With r2SCAN, we obtain for Pd4GeSi (space group P4/mmm) (remark: without LO-TO splitting) a maximum zone-center phonon frequency (no LO-TO splitting) of 358 cm⁻¹.
Calculations on Ba3HfZrTiO9 (space group P3m1, no. 156) (+1% (0001) biaxial strain) with HSE06+BSE yield a ground-state direct-exciton binding energy of 0.759 eV and a real part of the complex refractive index at 589 nm with excitonic effects of 2.234.
With PET-MAD-S 1.6 (machine-learned potential), we obtain for LaGaSe2 (space group P2_1, no. 4) a V/N of 25.8 Å³/atom.
Calculations on ordered LuSc0.5In0.5N2 (space group P4/mmm, no. 123) with r2SCAN yield a formation energy per atom of -1.54 eV per atom.
With PET-OMat-S+D3(BJ) (machine-learned potential), we obtain for K4SnPbSe2Te2 (space group Pm, no. 6) a shear sound speed (polycrystalline) of 1.145 km s⁻¹ and a Θ_D (elastic) of 112.9 K.
Calculations on HfSnS2Se2 (space group Cm, no. 8) (uniaxially strained by -4.5% along [001]) with rVV10 yield a calculated E_gap of 0.00 eV.
With LDA, we obtain for CdBe2S3 (space group I-4m2, no. 119) a calculated smallest valence-to-conduction band gap at the same k-point of 2.627 eV.
With PBEsol, we obtain for Zr4Pd4LiAg3 (space group Imm2, no. 44) (remark: doubtful: the cell and its end members may not have kept one structure) an energy relative to the composition-weighted average of ZrPdAg and ZrPdLi in their I4mm forms of -9.503 meV/atom.
With r2SCAN, we obtain for Hf4N (space group Pm-3m, no. 221) (-2.25% uniaxial deformation along [001], cell otherwise fixed) a DOS near E_F (about ±0.2 eV) of 0.830 states/eV per atom, an E_strained − E_unstrained of 7.368 meV/atom and a uniaxial stress (+ tensile, − compressive) of -5.810 GPa.
With r2SCAN, we obtain for La6Al3Ga2Ge (space group C2, no. 5) a ρ_calc of 5.455 g/cm^3, an average nearest-neighbor distance ⟨d_NN⟩ of 2.934 Å, a lattice parameter a of 9.645 Å, a lattice parameter b of 11.69 Å, a cell length c of 6.267 Å and an angle β between the conventional lattice vectors a and c of 103.9 degrees.
Calculations on tetragonal SiS2 (space group I-42d) with r2SCAN yield a Hill-averaged shear modulus G_H of 22.15 GPa, an aggregate Young's modulus Y (VRH) of 53.46 GPa, an elastic constant C11 of 59.79 GPa, an elastic constant C12 of -2.35 GPa, an elastic constant C13 of 29.65 GPa and an elastic constant C33 of 55.83 GPa.
Calculations on Ba2BiTaO6 (space group C2/m) with WC yield a V/N of 15.7 Å³/atom.